1. bare molybdenum(110), inhibitor layer of (diethylamino)trimethylsilane (bound by SiMe3(NEt2) → C4H10N* + SiC3H9*), inhibitor coverage 0.7 nm⁻² (molecules), 1.54 nm² cell: r²SCAN+rVV10 mean d_N-Mo at the adsorbate-surface interface 2.21 Å, mean net Bader charge of the largest adsorbed fragment per molecule -0.58 e, change in the surface-normal dipole moment per cell compared with the uninhibited surface, positive if its positive end is on the vacuum side 0.86 e Å